Computed values

| Compound | Symmetry | System | Theory | Result |
|---|---|---|---|---|
| Ga₂Na₂O₂SSe | Pm | -2% biaxial strain parallel to (001) | GW (G0W0@PBE) | theoretical band gap 4.0 eV |
| InGaMo2O8 | P-3m1 | - | DSH | theoretical smallest direct gap 5.185 eV |